First-principles data

Crystal, Symmetry, Theory, Mean on-site interatomic force constant (IFC) for Mg [N/m], Mean on-site interatomic force constant (IFC) for Al [N/m], Mean on-site interatomic force constant (IFC) for F [N/m]
MgAlF6, Fm-3m, r2SCAN, 150, 267, 127